1. Y<sub>2</sub>Si<sub>2</sub>O<sub>7</sub> in non-crystalline form, reaction Si-O + H2O → Si-OH + H-O of one molecule with one Si-O bond, single typical site, bond length 1.66 Å, target Si coordination: 4 O, leaving O coordination: 1 Si and 2 Y, angles to the bond at O: 99°, 126°: r2SCAN on r2SCAN+rVV10 geometries (remark: the same calculation in r2SCAN+rVV10 missed its lab check on reaction energies; a learned potential made the glass; other bonds change too; the search is unsure in glasses with a metal) net reaction energy E<sub>rxn</sub> (reference: molecule in vacuum and empty glass matrix, negative values favorable) 0.91 eV
2. a-InGaZnO<sub>4</sub> (cooling rate 3 K/ps), Ga atom (bonded to 4 O at 1.84 to 1.87 Å), undefected host, quenched structure no. 1: DFT (r2SCAN) (remark: such values missed their lab check; a learned potential made the glass) ⁷¹Ga quadrupole coupling constant (C_Q) 25.0 MHz, EFG asymmetry parameter η 0.29
3. adsorbate-free Cu(111), surface Cu atom (bonded to 9 Cu, and to F of the adsorbate; level with the adsorbate-free surface's top heavy atom; one of 3 alike) beside adsorbed atomic F, surface coverage 1.14 nm⁻²: r2SCAN ΔSCF on r2SCAN+rVV10 geometries (remark: its lab check passed, but had no case like this) copper 2p3/2 electron binding energy below the Fermi level after calibration against a single experimental peak 932.34 eV, copper 2p3/2 core-electron binding energy shift (ΔCEBE) from the same level in the substrate -0.46 eV, initial-state component of the Cu 2p3/2 binding energy shift with respect to the substrate line -0.54 eV, final-state term of ΔE<sub>B</sub>(Cu 2p3/2) relative to the substrate peak 0.08 eV
4. O interstitial in amorphous In-Zn-O (In:Zn = 5:1), defect of charge -1, oxygen–indium bonds 2.25, 2.34 and 2.35 Å long: DFT (r2SCAN) (remark: a learned potential made the glass) Bader charge on that O atom -0.92 e